Within LDA, tetragonal As₂OSc₂Tl₂ in I4/mmm (remark: doubtful: it includes the strain energy of another functional's geometry) is found to have a formation energy of -1.35 eV per atom.